According to HSE12s, GaAlNp (No. 191) (superlattice period 1 + 1) has a net spin moment of 1.52 μB per atom.